Simulation summary

bare TiN(100), reaction Mo(cht)(CO)3 → Mo(cht)(CO)2* + CO* (and then CO leaves to the gas; Mo(cht)(CO)3 = tricarbonyl(cycloheptatriene)molybdenum) at a full inhibitor layer of pyridine (bound by pyridine → C5H4N* + ½ H2; 4.5 per nm²), less one molecule per cell,, 1.78 nm² cell by r2SCAN+rVV10 (remark: a spectator ligand has slipped on or left its metal; an unconfirmed saddle) → r‡(Mo–C) for the reacting atoms 2.73 angstrom, r‡(C–Ti) for the reacting atoms 4.11 angstrom